Calculated properties

Within DFT-r2SCAN, the neutral point defect V_N in MoTaN2 (P63/mmc, no. 194) (32-atom cell, from the pure elements) is found to have an E_form of 3.3 eV.
Within DFT-PBEsol, gamma-titanium aluminide is found to have a mean density of states in a window of roughly ±0.4 eV centred on E_F of 0.878 states/eV per atom.